Computed values

Q: What does rev-vdW-DF2//r2SCAN+rVV10 give for the reaction MoCl5 → MoCl4* + Cl* at a full inhibitor layer of FC6H4NH2 (bound by FC6H4NH2 → C6H5NF* + ½ H2; 2.6 per nm²) on Mo (110), bare (lateral cell area: 1.54 nm²) (remark: not checked against measurements; other bonds change too; the inhibitors move aside, over an unknown barrier)?
A: The final-state energy with products adsorbed, relative to reactants at infinite separation is -2.46 eV.

Q: What does RPBE//r2SCAN+rVV10 give for the reaction C6H9* + H2 → BuCCH + H* at a full inhibitor layer of 1-hexyne (bound by BuCCH → C6H9* + ½ H2; 6.1 per nm²) on Cu (111), bare (lateral cell area: 1.48 nm²) (remark: r2SCAN+rVV10 missed its lab check on layers' densities and losses)?
A: The final-state energy with products adsorbed, relative to reactants at infinite separation is 0.34 eV, the overall reaction energy, separated reactants to separated products is -0.51 eV, the reaction energy between isolated reactants and isolated products, surface annealed is -0.77 eV and the product desorption energy is -0.84 eV.

Task: estimate the r2SCAN+rVV10 result for the reaction [C4H9S]* + MoCl5 → Cl* + [C4H9S]MoCl4 at a full inhibitor layer of butanethiol (bound by BuSH + F* → C4H9S* + HF; 4.2 per nm²) on amorphous HfO2 with 6.7 F per nm² (1.19 nm² cell) (remark: not checked against measurements; one patch of a glass that a learned potential made; the slab has a lower form).
Answer: final-state energy with products adsorbed, relative to reactants at infinite separation -1.26 eV and overall reaction energy, separated reactants to separated products -0.63 eV

Q: What does rev-vdW-DF2//r2SCAN+rVV10 give for the reaction [C4H9S]* + ZrCl4 → Cl* + [C4H9S]ZrCl3* at a full inhibitor layer of butanethiol (bound by BuSH → C4H9S* + ½ H2; 6.1 per nm²), less one molecule per cell, on W (110), bare (lateral cell area: 1.48 nm²) (remark: not checked against measurements; the reference layer relaxed to a lower form)?
A: The final-state energy with products adsorbed, relative to reactants at infinite separation is -1.20 eV and the overall reaction energy, separated reactants to separated products is 1.53 eV.

Q: What does optB88-vdW//r2SCAN+rVV10 give for the reaction O-H* + Co(iPr-amd)2 → O-Co(iPr-amd)* + HiPr-amd (Co(iPr-amd)2 = bis(N,N'-diisopropylacetamidinato)cobalt) at a full inhibitor layer of (dimethylamino)trimethylsilane (bound by SiMe3(NMe2) + H* → SiC3H9* + C2H7N; 2.8 per nm²) on amorphous SiO2 with 4.1 OH per nm² (1.45 nm² cell) (remark: not checked against measurements; one patch of a glass that a learned potential made; the slab has a lower form)?
A: The overall reaction energy, separated reactants to separated products is 0.68 eV.

Q: What does rev-vdW-DF2//r2SCAN+rVV10 give for the reaction MoF6 → MoF5* + F* on hydroxylated hexagonal La2O3(0001) (10.0 OH/nm²) (lateral cell area: 1.20 nm²) (remark: not checked against measurements; other bonds change too; the slab has a lower form; the surface has many forms, and lower ones may exist)?
A: The final-state energy with products adsorbed, relative to reactants at infinite separation is -2.97 eV.

Task: estimate the ωB97M-V//r2SCAN+rVV10 result for the reaction Ru(C5H5)Et(CO)* + H2 → RuH(C5H5)(CO)* + C2H6 on AlN(0001), with NH2 on three in four of the top Al atoms and NH3 on the rest, carrying the product of RuCpEt(CO)2 → Ru(C5H5)Et(CO)* + CO (lateral cell area: 1.00 nm²) (remark: not checked against measurements; other bonds change too; the gaseous product is hardly bound there; the polar slab has an unscreened field; the precursor's own reaction is doubtful).
Answer: final-state energy with products adsorbed, relative to reactants at infinite separation -0.69 eV

Task: estimate the optB88-vdW//r2SCAN+rVV10 result for the reaction O-H* + Ru(tmm)(CO)3 → O-Ru(CO)3(tmm·H)* (Ru(tmm)(CO)3 = tricarbonyl(trimethylenemethane)ruthenium) at a full inhibitor layer of 3-hexyne (bound by hexyne → C6H10*; 0.6 per nm²) on model Ru native oxide: disordered RuO2 overlayer on Ru(0001), 3.8 OH per nm² (lateral cell area: 1.57 nm²) (remark: not checked against measurements; its electronic state is in doubt; one patch of a glass that a learned potential made).
Answer: final-state energy with products adsorbed, relative to reactants at infinite separation -1.55 eV

Task: estimate the rev-vdW-DF2//r2SCAN+rVV10 result for the reaction Ru(acac)3 → Ru(acac)2* + acac* (Ru(acac)3 = tris(acetylacetonato)ruthenium) at a full inhibitor layer of aniline (bound by aniline → C6H6N* + ½ H2; 1.9 per nm²), less one molecule per cell, on Ru (0001), bare (lateral cell area: 1.57 nm²) (remark: not checked against measurements; its electronic state is in doubt).
Answer: final-state energy with products adsorbed, relative to reactants at infinite separation -1.94 eV

Task: estimate the optB88-vdW//r2SCAN+rVV10 result for the reaction MoO2Br* + H2 → MoHOBr(OH)* on Cu2O(100) with a bridging-OH density of 5.6 nm⁻² (copper native-oxide model), holding the O-MoO2Br* left when MoO2Br2 reacts with O-H* and releases HBr (lateral cell area: 1.43 nm²) (remark: not checked against measurements; the path was followed in a higher electronic state).
Answer: final-state energy with products adsorbed, relative to reactants at infinite separation 0.47 eV

Q: What does optB88-vdW//r2SCAN+rVV10 give for the reaction C6H6N* + H2 → aniline + H* at a full inhibitor layer of aniline (bound by aniline + OH* → C6H6N* + H2O; 2.7 per nm²) on amorphous MoO3 with 4.1 OH per nm² (a model of molybdenum's native oxide) (1.46 nm² cell) (remark: r2SCAN+rVV10 missed its lab check on layers' densities and losses; a structure isn't fully relaxed; one patch of a glass that a learned potential made)?
A: The overall reaction energy, separated reactants to separated products is 1.42 eV and the product desorption energy is 0.97 eV.

Q: What does r2SCAN+rVV10 give for the reaction [C4H9S]* + Ru(tmm)(CO)3 → [C4H9S]Ru(tmm)(CO)2* + CO (Ru(tmm)(CO)3 = tricarbonyl(trimethylenemethane)ruthenium) at a full inhibitor layer of butanethiol (bound by BuSH + NH2* → C4H9S* + NH3; 3.4 per nm²), less one molecule per cell, on dimerized Si(100)-(2×1) slab bearing one NH2 per dimer along one side of the row and one H per dimer along the other (lateral cell area: 1.18 nm²) (remark: not checked against measurements)?
A: The final-state energy with products adsorbed, relative to reactants at infinite separation is 0.96 eV.